According to LAK, L12 Al3Lu (remark: not checked against measurements) has a Fermi surface area summed over both spins of 23.0 Å⁻², a mean Fermi velocity of 10.8 ×10⁵ m/s and a density of states at the Fermi level of 0.263 states/(eV atom). At the r²SCAN level, a Ga atom (bonded to 5 O; 3.00 Å from the defect) at interstitial H (charge -1; as H on metal; nearest metals Ga at 1.5 Å, Ga at 2.3 Å, Ga at 3.0 Å, Ga at 3.4 Å and Ga at 3.5 Å) in amorphous Ga2O3 (remark: not checked against measurements; a learned potential made the glass; usually not the lowest form at this charge; includes a lasting rearrangement of the glass; without the cell's charged background, about 0.2 eV higher per unit of positive charge; with the core hole its sign may differ) shows an initial-state Ga 1s binding-energy shift (relative to its element's mean in the defect-free film) of 0.06 eV and an initial-state Ga 1s binding-energy shift (relative to the same atom without the defect) of 0.15 eV. According to rev-vdW-DF2, B2 adsorption on Ni-terminated δ-Ni2Si(100), axes ordered b < a < c has a net Bader charge on the adsorbate of -1.20 e, a work function change on adsorption (one adsorbate per 1.05 nm²) of 0.01 eV and a highest harmonic wavenumber of the adsorbate of 1119 cm-1. According to PBEsol on rescaled r²SCAN geometries, H trapped at a vacancy of Si in RuSi (Pm-3m) (remark: not checked against measurements) has a log10 of the vacancies per host atom needed to trap half of the H (100 °C) of -18.2, a log10 of the vacancies per host atom needed to trap half of the H (400 °C) of -10.3 and a log10 of the vacancies per host atom needed to trap half of the H (800 °C) of -6.7. At the binary-encounter-Bethe (BEB) theory on Hartree-Fock orbitals with an ωB97M-V threshold level, gaseous InEtCl (name: chloro(ethyl)indium) (remark: not checked against measurements) shows an electron-impact ionization rate coefficient (Maxwellian electrons, kT = 2 eV) of 5.6e-16 m³/s, an electron-impact ionization rate coefficient (Maxwellian electrons, kT = 3 eV) of 3.7e-15 m³/s, an electron-impact ionization rate coefficient (Maxwellian electrons, kT = 5 eV) of 2.1e-14 m³/s and an electron-impact ionization rate coefficient (Maxwellian electrons, kT = 10 eV) of 9.7e-14 m³/s. At the scalar-relativistic PBE0 level, an isolated pair of neutral Be and In atoms (lowest electronic state found, relative to the separate atoms) (remark: not checked against measurements) shows an interaction energy (1.5 Å apart) of 6.135 eV, an interaction energy (1.6 Å apart) of 4.117 eV, an interaction energy (1.8 Å apart) of 1.738 eV, an interaction energy (2 Å apart) of 0.370 eV, an interaction energy (2.2 Å apart) of -0.345 eV and an interaction energy (2.4 Å apart) of -0.622 eV. At the rev-vdW-DF2//r²SCAN+rVV10 level, the reaction Si2H6 → SiH2(SiH3)* + H* (opening one of the surface's Si-O bonds) on dehydrated a-SiO2 (1.4 free OH nm⁻², strained and exposed Si) (simulation cell cross-section 1.45 nm²) (remark: r2SCAN+rVV10 missed its lab check on barriers; one patch of a glass that a learned potential made; the slab has a lower form) shows a transition-state energy (relative to the separated reactants) of -0.07 eV. According to r²SCAN+rVV10, the reaction Si-CH3 + NH3 → Si-NH2 + CH4 of one molecule with one Si-CH3 bond in hydrogenated amorphous silicon carbonitride (a-SiCN:H, 39 at.% H, Si36N22C28H54 cell) (attack at the Si of one SiN2C2 unit, 1.87 Å bond taken as typical, leaving C attached to 3 H and 1 Si at 107°, 111° and 115° to this bond) (remark: the glass is a bond-switching model) has a zero-point correction to the transition-state energy (relative to the free gas and the empty glass) of -0.03 eV and a zero-point correction to the reaction energy (from the free gas and the empty glass, with the by-product removed to the gas) of -0.01 eV. At the r²SCAN level, a free-standing 1.77 nm thick (100) film of CoSi2 (Fm-3m) (13 atomic layers, both faces Si-terminated) (remark: this method missed its lab check on elements' work functions) shows a work function of 4.81 eV. At the r²SCAN+rVV10 + transition-state theory with a kT/h prefactor level, near-interface Si dangling bond (back bonds: 2 N, 1 O) in Si4O5N2 on Si(001) (1.9 Å into the amorphous Si4O5N2 from interface 1, total charge 0, reaction: Si• + H2 → Si-H + H) (remark: one path at one site in one model; not checked against measurements) shows a log10 of the zero-point-corrected forward rate per second (at 125 °C) of 6.4 and a log10 of the zero-point-corrected forward rate per second (at 400 °C) of 9.3. At the transition-state theory on optB88-vdW//r²SCAN+rVV10 level, (cyclopentadienyl)tris(dimethylamido)hafnium adsorbed on a full inhibitor layer of 1,3-dimethylimidazol-2-ylidene (bound by IMe → C5H7N2* + ½ H2; 3.8 per nm²) on clean (0001) facet of Ru (simulation cell cross-section 1.57 nm²) (remark: not checked against measurements; with estimated vibrations) shows a log10 of the rate constant of molecular desorption in s⁻¹ (150 °C) of 10.2, a log10 of the rate constant of molecular desorption in s⁻¹ (250 °C) of 11.9 and a log10 of the rate constant of molecular desorption in s⁻¹ (350 °C) of 13.1. According to r²SCAN+rVV10, a freestanding (-111)-oriented monoclinic ZrO2 (P21/c) thin film with a thickness of 5 cation layers (1 O replaced by 2 Cl apiece on each surface per 44 Å² cell) (remark: not checked against measurements) has a surface energy (mean of both faces, relative to the crystal and free HCl and H2O at 0 K) of 0.55 J/m², an energy relative to the bulk monoclinic (P21/c) phase and free HCl and H2O at 0 K of 153.2 meV per cation, an energy change from the bare film (per O replaced by 2 Cl, taking up HCl and giving off H2O, negative if favorable) of -2.242 eV, a magnitude of the difference between its faces' vacuum levels of 0.00 eV and a change in ionisation energy from the bare film (from the bulk band edge, mean of both faces) of 0.91 eV. According to RPBE, Al self-diffusion along the Σ11 (332)[1-10] symmetric tilt grain boundary in fcc Al (remark: the same calculation in r2SCAN missed its lab check) has an activation energy including any defect formation (along [1-10]) of 0.74 eV and an activation energy including any defect formation (along [11-3]) of 1.01 eV. At the r²SCAN level, vanadium (V, which isn't a vacancy) on Ga's site in InGaZnO4 (P2/m) (with its cations ordered, net spin 0 μB at charge +2 and 1 μB at charge +1) (remark: this method missed its lab check) shows a transition level above valence band (+2/+1) of 1.09 eV and a transition level below conduction band (+2/+1) of 0.70 eV. According to GGA-PBEsol, tetragonal (P42/nmc) ZrO2 with Sc on 12.5% of the cation sites and F on 6.25% of the anion sites (stress-free, one quasi-random Zr28Sc4O60F4 cell) (remark: the same calculation in r2SCAN+rVV10 missed its lab check; the tetragonal cell is distorted, and is tetragonal only on average) has a mean static permittivity (at fixed strain) of 37.5, a lowest principal static permittivity (at fixed strain) of 20.7, a middle principal static permittivity (at fixed strain) of 38.7 and a highest principal static permittivity (at fixed strain) of 52.9. At the r²SCAN+SOC level, Mo2IrB2 (Pnnm) (r²SCAN geometry, c < a < b setting) shows a product ρλ of resistivity and mean free path (constant mean free path, along a) of 24.8 ×10⁻¹⁶ Ω m², a product ρλ of resistivity and mean free path (constant mean free path, along b) of 13.2 ×10⁻¹⁶ Ω m², a product ρλ of resistivity and mean free path (constant mean free path, along c) of 17.3 ×10⁻¹⁶ Ω m² and a product ρλ of resistivity and mean free path (constant mean free path, from the conductivity's mean over directions) of 17.2 ×10⁻¹⁶ Ω m². According to r²SCAN ΔSCF, a Ga atom (neighbours O at 1.89, 1.92, 1.96, 2.03 and 2.06 Å; nearest metal In at 3.09 Å; 2.54 Å from the defect) at interstitial H (charge +1; as a hydroxyl; nearest metals Ga at 2.5 Å, Ga at 2.7 Å, In at 2.7 Å, In at 2.7 Å and Ga at 2.8 Å) in indium gallium oxide (amorphous, 1 In per 1 Ga) (remark: not checked against measurements; a learned potential made the glass; without the cell's charged background, about 0.2 eV higher per unit of positive charge) has a core-level Ga 2p binding-energy shift (relative to its element's mean in the defect-free film) of 0.53 eV. At the vdW-DF2 level, H adatom on clean TiN(100) (coverage of 0.86 nm⁻²) (remark: the same calculation in r2SCAN+rVV10 missed its lab check) shows an adsorption energy (negative if bound) of -2.35 eV and an adsorption energy (against half a free H2 molecule) of 0.10 eV. According to r²SCAN, the polar Pca2₁ phase of ZrO2 with 12.5 cat.% Sb and compensating vacancies on 3.12% of O sites (mechanically free, single Zr28Sb4O62 SQS, monodomain, long axis as 1, polarization as 3, sign of P taken from the fluorite reference) (remark: not checked against measurements; uncertain, as one strain is very soft) has a piezoelectric constant d31 of 136.7 pm/V, a piezoelectric constant d32 of -180.0 pm/V, a piezoelectric constant d15 of -137.9 pm/V and a piezoelectric constant d24 of 19.9 pm/V. According to LAK on r²SCAN geometries, an O atom (bonded to 2 In and 1 Ga; 2.97 Å from the defect) at an O vacancy holding one H (charge -1; as H on metal; the missing O was bonded to 1 In, 1 Ga and 2 Zn; nearest metals Zn at 1.9 Å, Zn at 1.9 Å, In at 2.5 Å, Ga at 2.9 Å and In at 3.4 Å) in amorphous In-Ga-Zn oxide (In:Ga:Zn = 1:1:2) (remark: such values missed their lab check; a learned potential made the glass; it may ionize in a larger cell; metals trap two of the electrons, and in HSE06 such forms are almost never as stable as charge +1; includes a lasting rearrangement of the glass) has a quadrupole coupling C_Q of ¹⁷O of 4.70 MHz. According to r²SCAN + Boltzmann transport with a constant mean free path, C15 Au2Bi (structure optimized with r2SCAN) (remark: this method missed its lab check; the bands' parts of the mean Hall coefficient nearly cancel, so unequal scattering could change even its sign) has an ordinary weak-field Hall coefficient at 295 K (negative if electron-like) of 0.249 ×10⁻¹⁰ m³/C. At the HSE06 on r²SCAN+rVV10 geometries level, C-doped m-Hf0.5Zr0.5O2 (P21/c), 6.25 cat% C (σ = 0, single SQS configuration, Hf15Zr15C2O64) (remark: not checked against measurements) shows an energy relative to the polar Pca21 phase of -72.7 meV per formula unit. At the RPBE level, aluminum-on-platinum-site plus platinum monovacancy pair in Pt2Al3 (P-3m1) (remark: the same calculation in r2SCAN missed its lab check on diffusion in compounds; a lower path may exist) shows a migration barrier (in the basal plane) of 2.03 eV, an activation energy of diffusion, formation plus migration (in the basal plane, stoichiometric crystal at 300 °C) of 4.87 eV, a migration barrier counted from the lowest metastable state on its path (in the basal plane) of 1.96 eV, a migration barrier (along c) of 2.98 eV, an activation energy of diffusion, formation plus migration (along c, stoichiometric crystal at 300 °C) of 5.83 eV and a migration barrier counted from the lowest metastable state on its path (along c) of 2.92 eV. At the r²SCAN level, an O atom (bonded to 2 Ga and 1 Zn; 3.37 Å from the defect) at an O vacancy holding one H (charge +1; as H on metal; the missing O was bonded to 1 In and 2 Ga; nearest metals Ga at 1.9 Å, In at 2.0 Å, Ga at 2.9 Å, In at 3.1 Å and Zn at 3.3 Å) in amorphous indium gallium zinc oxide with an atomic ratio of In:Ga:Zn = 1:2:1 (remark: such values missed their lab check; a learned potential made the glass; includes a lasting rearrangement of the glass) shows a quadrupole coupling C_Q of ¹⁷O of 5.34 MHz and a field-gradient asymmetry η of 0.84.